{"formula": "TiCoNiPt", "sg": "Pmmm", "xc": "r²SCAN+SOC", "Ni orbital moment for magnetization along the b axis [μ_B]": 0.008}
{"formula": "I-42d MgSiAs2(001) on P-4m2 AlGaAs2(001) [zincblende (100)], fit 3", "xc": "r²SCAN+rVV10 with HSE06 band edges", "remark": "not checked against measurements", "VBO (MgSiAs₂ − AlGaAs₂) [eV]": -0.12, "CBO (MgSiAs₂ − AlGaAs₂) [eV]": -0.11}
{"formula": "Pt₂ZnIn₂", "sg": "Immm", "xc": "r2SCAN", "light transmittance τ_v of a 10 nm layer [%]": 38}
{"formula": "PdIn₄", "sg": "I4/mmm", "xc": "r2SCAN", "energy above hull (E_hull) [meV atom⁻¹]": 46}
{"formula": "SnGe2Si", "sg": "I-42d", "case": "neutral Sn vacancy, Sn-rich", "xc": "r2SCAN", "ΔE_f without atomic relaxation [eV]": 3.58}
{"formula": "m-HfO₂", "case": "Nb on the Hf site neighboring an O self-interstitial", "xc": "r2SCAN", "pairing energy for Nb_Hf• + Oᵢ•• -> (Nb_Hf-Oᵢ)••• (positive = bound) [eV]": -0.39, "pairing energy for Nb_Hf• + Oᵢ• -> (Nb_Hf-Oᵢ)•• (positive = bound) [eV]": -0.21, "pairing energy for Nb_Hf• + Oᵢ′′ -> (Nb_Hf-Oᵢ)′ (positive = bound) [eV]": 0.66, "pairing energy for Nb_Hf× + Oᵢ′′ -> (Nb_Hf-Oᵢ)′′ (positive = bound) [eV]": 0.21}
{"formula": "TaIr2", "sg": "C2/m", "xc": "r2SCAN", "η_Q(Ta)": 0.11}
{"formula": "LiPdIrF₆", "sg": "P-31c", "case": "recoil-free γ-ray resonance absorption by iridium-193", "xc": "r2SCAN", "nuclear quadrupole splitting of Ir [mm/s]": -0.78, "zz component of the Ir electric-field-gradient tensor in its principal axis system [×10²¹ V/m²]": -5.06, "η_Q(Ir)": 0.00}
{"formula": "SrGaOsO6", "sg": "P312", "xc": "r2SCAN", "zz component of the Os electric-field-gradient tensor in its principal axis system [×10²¹ V/m²]": -34.9, "η_Q(Os)": 0.19, "abs(C_Q) for Os [MHz]": 726, "highest ν_NQR(Os) [MHz]": 365}
{"formula": "MgB", "sg": "R-3m", "xc": "r2SCAN", "light transmittance τ_v of a 10 nm layer [%]": 40}
{"formula": "Li₂CeBiSe₄", "sg": "P2/m", "xc": "r2SCAN", "ΔE_f [eV atom⁻¹]": -1.37}
{"formula": "Rb₂K₂HgBi₂", "sg": "R-3m", "xc": "r²SCAN+rVV10", "zz component of the Hg electric-field-gradient tensor in its principal axis system [×10²¹ V/m²]": -59.6, "η_Q(Hg)": 0.00, "abs(C_Q) for Hg [MHz]": 557, "highest ν_NQR(Hg) [MHz]": 279}